Computed values

| compound | space group | system | functional | remark | result |
|---|---|---|---|---|---|
| tetragonal calcium zirconium vanadium oxide CaZrV₂O₈ | I4̄m2 | substitutional molybdenum impurity at the vanadium site (Mo_{V}), site 2b at 0 0 0.5, in the growth that favours it most | r2SCAN with HSE06 band edges | further charges may be stable | formation energy at the VBM for charge state +1 -2.17 eV; formation energy at the VBM for charge state 0 1.34 eV |
| orthorhombic PdCaP₂O₇ | Imma | substitutional chlorine impurity at the oxygen site (ClO), site 16j at 0.22 0.14 0.44 | r2SCAN with HSE06 band edges | - | (0/-) defect level above the top of the valence band 1.60 eV; (0/-) defect level below the bottom of the conduction band 0.77 eV |
| monoclinic HfAu₈Zn₂ intermetallic | C2/m | - | DFT-r2SCAN | - | Hf quadrupolar asymmetry parameter ηQ 0.27 |
| amorphous Si3N4 | - | interstitial Ag, mean over sites | DFT-HSE06 | this method failed its lab check in oxides; a learned potential made the glass; often metastable; the carrier often lies away from the defect | (3+/2+) defect level above the top of the valence band -0.08 eV; (3+/2+) defect level below the bottom of the conduction band 4.29 eV |
| monoclinic potassium gold iodide K₂AuI | P2₁/m | - | r2SCAN+rVV10 | - | principal EFG component Vzz at the Au site 17.5 ×10²¹ V/m²; Au quadrupolar asymmetry parameter ηQ 0.46; Au quadrupolar coupling magnitude 231 MHz; highest NQR transition frequency for Au 120 MHz |
| Ti2CoAl | I4/mmm | - | DFT-r2SCAN | - | μ0M 0.12 T; spin polarization P at the Fermi energy 42 % |
| scheelite-type yttrium vanadate | I4₁/a, No. 88 | Mn replacing Y, in the growth that favours it most | r2SCAN with HSE06 band edges | - | formation energy for EF in the middle of the band gap 1.25 eV |
| orthorhombic zirconium oxide ZrO₂ | Pca2₁ | substitutional copper impurity at the zirconium site (CuZr) | r2SCAN with HSE06 band edges | further charges may be stable | (2-/3-) defect level above the top of the valence band 3.69 eV |
| tetragonal cobalt iron oxide Co₂FeO₄ | P4₁22 | - | r2SCAN+U | - | formation energy per atom -1.44 eV/atom |
| orthorhombic strontium chromium oxide Sr₂CrO₄ | Cmce | - | r2SCAN+U | - | net magnetization 0.00 μB per atom |
| cubic manganese rhodium sulfide MnRh₃S₄ | P4̄3m | - | r2SCAN + SOC | - | mL(Mn) with spins along the a direction 0.001 μB; mL(Rh) with spins along the a direction 0.018 μB; mL(S) with spins along the a direction 0.002 μB; Mn orbital magnetic moment (spin quantization axis along b) 0.003 μB; Rh orbital magnetic moment (spin quantization axis along b) 0.023 μB; S orbital magnetic moment (spin quantization axis along b) 0.002 μB |
| icosahedral boron arsenide (B₆As) | - | substitutional nitrogen impurity at the arsenic site (NAs) | DFT-HSE06 | - | (0/-) defect level above the top of the valence band 2.45 eV; (0/-) defect level below the bottom of the conduction band 0.95 eV; (-/2-) defect level above the top of the valence band 3.27 eV; (-/2-) defect level below the bottom of the conduction band 0.14 eV |
| rhombohedral Bi₂Ge₃Se₆ | R3m | - | r2SCAN + SOC | The undoped crystal's own electrons and holes change the coefficient by 10 μV/K or more up to 10²⁰ per cm³ at 300 K, up to 10²¹ at 600 K and up to 10²¹ at 900 K, and the second set's often at heavier doping and lower temperature too. Those values, of which some even have their sign reversed, hang on the overlap, and on giving electrons and holes the same relaxation time. r2SCAN can close a real gap. HSE06 gives these bands no gap | conductivity-to-relaxation-time ratio (undoped, c direction, 300 K) 17 ×10¹⁸ per Ω m s; conductivity-to-relaxation-time ratio (undoped, c direction, 600 K) 16 ×10¹⁸ per Ω m s; conductivity-to-relaxation-time ratio (undoped, c direction, 900 K) 15 ×10¹⁸ per Ω m s |
| tetragonal Al₂IrNiCo₂Mn₂ | P4̄m2 | - | r2SCAN + SOC | - | orbital moment of Mn for c-axis magnetisation 0.033 μB; orbital moment of Ir for c-axis magnetisation -0.035 μB; mL(Mn) with spins along the a direction 0.037 μB; mL(Ir) with spins along the a direction -0.067 μB |
| rhombohedral lithium strontium manganese chloride Li₂SrMnCl₆ | R3 | - | r2SCAN + SOC | - | orbital moment of Mn for c-axis magnetisation 0.004 μB; mL(Mn) with spins along the a direction 0.004 μB |
| Sr2Bi2O2S3 | C2/m | O on S's site, site 4i at 0.37 0 0.29, in the growth that favours it most | r2SCAN with HSE06 band edges | - | formation energy at the VBM for charge state 0 1.00 eV |